| formula | symmetry | functional | remark | piezoelectric strain coefficient (d14) [pC/N] | piezoelectric strain coefficient (d36) [pC/N] |
|---|---|---|---|---|---|
| Hf2NiRuSb2 | I-42d, #122 | r²SCAN | signs depend on the cell's orientation | 3.5 | 3.7 |